Simulation summary

## Ti$_{4}$GeN$_{2}$ (Cmcm, No. 63)
PBEsol results
bulk elastic modulus: 204 GPa

## Cu2TeS (P-4m2)
r2SCAN+rVV10 results
bulk elastic modulus: 80 GPa

## K2TeO3 (P-3)
r2SCAN results
bulk elastic modulus: 27 GPa

## Co$_{2}$Si$_{3}$ (P$\bar{3}$m1, No. 164)
r2SCAN results
bulk elastic modulus: 210 GPa

## CsYCdSe$_{3}$ (Cmcm, No. 63)
r2SCAN+rVV10 results
bulk elastic modulus: 27 GPa

## ilmenite-type TlSbO$_{3}$
r2SCAN+rVV10 results
bulk elastic modulus: 43 GPa

## CaFe2O4-type BaLa$_{2}$O$_{4}$
r2SCAN results
bulk elastic modulus: 88 GPa

## ZrMo$_{3}$N$_{4}$ (Pm$\bar{3}$m, No. 221)
PBEsol results
bulk elastic modulus: 332 GPa